MoIr2 (Pnma), (100) surface, 7.1 Å film by PBEsol → calculated electronic band gap 0.00 eV
silicon disulfide (No. 14), vanadium-for-Si substitution, 1 out of 12 by r2SCAN+D3(BJ) → net magnetic moment of the simulation cell (spin only) 1 Bohr magnetons, maximum local spin moment 0.985 Bohr magnetons